| crystal | space group | case | theory | volume per atom [A^3/atom] |
|---|---|---|---|---|
| HfPt2Au | I4/mmm | - | PBEsol | 16.4 |
| LaRuAsO | P4/nmm | - | PBEsol+U | 17.6 |
| Ta3HfCN3 | No. 221 | - | r²SCAN-L | 11.0 |
| Rb4OBrI | I4mm | - | SevenNet-0 (machine-learned potential) | 39.8 |
| GeSSe | No. 9 | - | PBEsol | 25.3 |
| GaInSb2O8 | No. 2 | - | SG4 | 11.6 |
| AlScN2 | No. 123 | at 3 GPa | PBEsol | 9.8 |
| ZnMgO2 | No. 187 | at 3 GPa | PET-OMat-S (machine-learned potential) | 11.4 |
| In2AuTi | No. 123 | - | optB88-vdW | 19.6 |
| Zn2Mo | No. 166 | - | r2SCAN | 14.7 |
| WTa2Si6 | No. 21 | - | SevenNet-0 (machine-learned potential) | 14.3 |
| Ga7P4Sb3 | No. 160 | - | PBEsol | 23.6 |